Computed values

Hg$_2$Mg (I4/mmm)
functional: r²SCAN
volumetric mass density: 10.84 g/cm3
energy relative to competing phases: 19 meV per atom
cohesive energy: 1.01 eV atom⁻¹
electronic density of states at the Fermi level N(E$_F$): 0.25 per eV per atom

AlNb$_3$C$_2$ (P6$_3$/mmc)
functional: r²SCAN
volumetric mass density: 6.79 g/cm3
energy relative to competing phases: 0 meV per atom
cohesive energy: 6.99 eV atom⁻¹
electronic density of states at the Fermi level N(E$_F$): 0.24 per eV per atom